First-principles data

Within MVS, the (11-20) surface plane of ZnIr$_3$ (No. 187) (film thickness 8.2 Å) is found to have a WF of 4.38 eV.